Calculations on a cubic BaF2(111)/cubic RbF(100) heterostructure with r²SCAN+rVV10 with HSE06 band edges yield a ΔEv (BaF2 relative to RbF) of -0.398 eV and a ΔEc (BaF2 relative to RbF) of 0.695 eV.